First-principles data

Q: What does DFT (r2SCAN) give for Sr2InSn4 (No. 11)?
A: The elastic constant (C46) is 3.0 GPa.

Q: What does r2SCAN+U give for LaY3Mo4O14 (No. 2)?
A: The field gradient Vzz (La) is -12.6 ×10²¹ V/m², the field gradient's asymmetry (La) is 0.52, the quadrupole coupling size (La) is 62.7 MHz and the highest NQR line (La) is 13.1 MHz.

Task: estimate the DFT (r2SCAN) result for ZrPd15Sn4 (No. 123).
Answer: plasma frequency 2.24 eV, rms Fermi velocity 3.84 ×10⁵ m/s, resistivity times mean free path 39.7 ×10⁻¹⁶ Ω m², lowest plasma frequency 1.59 eV, highest plasma frequency 2.50 eV and resistivity times mean free path along best axis 32.5 ×10⁻¹⁶ Ω m²

Task: estimate the DFT (r2SCAN) result for Ce2NiS4 (No. 11).
Answer: resistivity times mean free path along worst axis 428 ×10⁻¹⁶ Ω m² and spin polarisation of current -72 %